At the DD-RSH-CAM level, Ag in an interstitial position in MgZn<sub>7</sub>Se<sub>8</sub> (F-43m) (an ordered alloy) shows a closest silver–zinc distance, charge state +1 of 2.66 Å.